Calculated properties

the Wannier-Mott model (on r²SCAN's masses and permittivity) gives BaAg2Te2 (Pnma) a binding energy of the exciton by the Wannier-Mott model of 0.026 eV and a radius of the exciton by the Wannier-Mott model of 31.0 Å.